DFT results

Q: What does LDA give for a sheet of CoSe?
A: The work function Φ is 4.4 eV.